Calculated properties

At the r2SCAN level, substitutional Mo on the Cu sublattice at the (211) twin boundary in θ-CuAl2 (Cu substitutional site, 2.8 Å off the boundary plane, 1 solute/0.74 nm²) (remark: not checked against measurements) shows an E_seg relative to a substitutional site in bulk CuAl2 (negative if bound) of -0.35 eV.